First-principles data

Q: What does r2SCAN meta-GGA give for RhIrPt (space group P4/nmm)?
A: The V_zz(Rh) is 0.11 ×10²¹ V/m², the V_zz(Ir) is -1.34 ×10²¹ V/m², the EFG asymmetry (Ir) is 0.00, the Ir quadrupolar coupling magnitude is 26.5 MHz and the highest nuclear quadrupole resonance frequency of iridium is 13.2 MHz.

Task: estimate the r2SCAN meta-GGA result for Ba2AuAl7 (space group P-4m2).
Answer: V_zz(Au) -10.1 ×10²¹ V/m² and EFG asymmetry (Au) 0.00

Task: estimate the r2SCAN+U result for Ag₃MnF₇ (space group Cm).
Answer: Ag RMS displacement per axis at 298 K 0.138 Å, Mn RMS displacement per axis at 298 K 0.107 Å and F RMS displacement per axis at 298 K 0.150 Å

Task: estimate the r2SCAN meta-GGA result for a neutral Si vacancy in Al2SiO4F2 (space group Pnma) (Si-rich).
Answer: Δμ_tot 2 μB